DFT results

DyCuSb$_{2}$ (101) (P4/nmm), Sb termination above CuSb
functional: r²SCAN
surface energy: 0.79 J/m2

monoclinic zirconium oxide (P2$_{1}$/c), pair made of a C-on-O substitution and a La-on-Zr substitution
functional: HSE
remark: the host may rearrange around C_O–La_Zr(+5); C_O–La_Zr(+5) may not be converged
net spin moment (charge +5): 0 μB

monoclinic gallia, pair made of a S-on-O substitution and a Zn-on-Ga substitution
functional: PBE0
binding energy (positive if they attract) (S_O(+2) + Zn_Ga(-1) → S_O–Zn_Ga(+1)): 1.09 eV
binding energy (positive if they attract) (S_O(0) + Zn_Ga(-1) → S_O–Zn_Ga(-1)): 0.26 eV

Rb$_{3}$Sb$_{2}$I$_{6}$Br$_{3}$ (P-3m1)
functional: r2SCAN+rVV10
volume: 41.4 Å³/atom

CuHg$_{2}$AlS$_{4}$ (I-4), F-on-S substitution, at the allowed chemical potentials that minimize its formation energy
functional: r2SCAN with HSE06 band edges
formation energy with Fermi level in mid gap: 1.02 eV

AgNiSbS$_{3}$ (P2$_{1}$2$_{1}$2$_{1}$), Mn-on-Ni substitution
functional: HSE
remark: further charges may be stable
transition level above valence band (+1/0): 1.19 eV
transition level below conduction band (+1/0): 0.53 eV

La$_{2}$RhGa (001) (P2$_{1}$/m), La termination above Ga
functional: r²SCAN
outer atoms move out from slab middle (La): -0.10 Å

manganic fluoride (100) (C2/c), half a plane of F termination above F and Mn
functional: r2SCAN+U
moment within spheres of topmost atoms (Mn): 3.23 μB